Compound	Symmetry	System	Functional	Remark	Result
AuCrS₄	No. 10	-	HSE06	-	calculated Eg^dir 1.39 eV; ρ 5.34 g/cc
NiPd₂Zn₄Ga	No. 140	-	a learned potential, quasi-harmonic to first order, on a structure that the potential relaxed and DFT didn't	-	average linear thermal expansion coefficient at 300 K (machine-learning potential) 15.1 ppm/°C; Grüneisen parameter γ at 300 K (MLIP) 2.01; thermal pressure coefficient αK_T at 300 K (MLIP) 5.64 MPa/K; αa(300 K) from a machine-learned interatomic potential 10.9 ppm/°C; linear thermal expansion coefficient along the b axis at 300 K from a machine-learned potential 10.9 ppm/°C; αc (300 K, MLIP) 23.4 ppm/°C
YRh4B4	P42/nmc	-	r2SCAN	-	total magnetic moment per atom 0.0 μB/atom
ThSiTe	No. 139	-	r2SCAN	-	total magnetic moment per atom 0.0 μB/atom
Ni₃GeTe₂	No. 194	-	r2SCAN+rVV10	-	volume per atom 18 Å³ per atom
Ru₃OsSi₄	No. 166	-	r2SCAN	-	ρ 10.10 g/cc; energy above the lowest-energy combination of other phases 20 meV per atom; E_coh per atom 6.28 eV/atom; D(EF) 0.12 per eV per atom
K₃InP₂	No. 72	temperature: 300	Boltzmann equation in PET-MAD, on a structure that the potential relaxed and DFT didn't	-	MLIP-BTE ⟨κ_lat⟩ at 300 K 0.83 W/(m·K); κph at 300 K along the most thermally conductive direction, from the BTE using a machine learning potential (MLP) 0.97 W/(m·K); smallest principal value of the MLIP-based BTE lattice thermal conductivity tensor at 300 K 0.66 W/(m·K); anisotropy factor κ_lat(max)/κ_lat(min) at T = 300 K from the BTE with MLIP force constants 1.48; average lattice thermal conductivity without isotope scattering at 300 K from the Boltzmann transport equation with a machine-learned interatomic potential 0.83 W/(m·K); average phonon broadening relative to mode frequency at 300 K from the BTE with a machine-learning force field 5.2 %
epsilon-VO(PO₄)	No. 9	-	r2SCAN	without LO-TO splitting	highest phonon wavenumber at q = 0 (without LO–TO splitting) 1160 cm-1
BaInPF	No. 166	temperature: 300	Boltzmann equation in PET-MAD, on a structure that the potential relaxed and DFT didn't	-	coherence (tunnelling) conductivity normalised to total κL at 300 K (BTE, MLIP force constants) 2 %; relative contribution of four-phonon processes to the scattering of heat-carrying modes at 300 K, from the Boltzmann transport equation with a machine-learned potential 8 %; Λ at κ_cum/κL = 0.5 (MLP-based phonon BTE, 300 K) 48.9 nm
double perovskite Ba₂ZnUO₆	-	-	r2SCAN	-	ε∞ 4.51; min ω_opt(Γ) -23 cm-1; highest optical phonon frequency for q → 0 including the nonanalytic term 743 cm-1
Ba₂GaSbS₅	No. 62	-	r2SCAN+rVV10	-	ρ 4.31 g/cc; energy above the lowest-energy combination of other phases -23 meV per atom; E_coh per atom 4.38 eV/atom
Tl₄GeO₄	No. 114	-	r2SCAN	-	volume per atom 21 Å³ per atom
Be₄ON₂	No. 227	-	r2SCAN	-	total magnetic moment per atom 0.0 μB/atom
Li₃AlP₂	No. 115	temperature: 600, doping: 20	a constant relaxation time in r2SCAN with spin-orbit coupling	-	Seebeck coefficient at 600 K and an electron concentration of 10²⁰ cm⁻³ in the constant relaxation time approximation -248 μV K⁻¹; Seebeck coefficient at 600 K and a hole concentration of 10²⁰ cm⁻³ in the constant relaxation time approximation 332 μV K⁻¹
NaNH2	C2/c	-	r2SCAN+D3	-	calculated Eg^dir 2.35 eV
Li₉NS₃	No. 221	-	the Bethe-Salpeter equation (on r2SCAN's bands, from G0W0's gap)	-	calculated lowest dipole-allowed excitonic transition energy (using the G_0W_0 gap) 4.01 eV